Calculated properties

- Al3 La2 Zn1 in R3̄m: DFT (LDA) cell volume per atom 21 A^3/atom
- Al1 As2 In2 Sb1 in Cm: DFT-PBEsol cell volume per atom 28 A^3/atom
- Ag1 Au1 Sn4 in P4/mmm: DFT-r2SCAN cell volume per atom 25 A^3/atom
- Au1 Pd1 Sb1 in F4̄3m: PET-OMat-S (machine-learned potential) cell volume per atom 22 A^3/atom